First-principles data

We ran r²SCAN on NdCdTl (P63/mmc, hexagonal) and found that its ε1 at 633 nm is 2.7 and its ε2 at 633 nm is 19. When Mg30CrVO32 (P4/mmm) is calculated with r2SCAN+U, the chromium site moment is 3.17 Bohr magnetons and the vanadium site moment is -2.23 Bohr magnetons.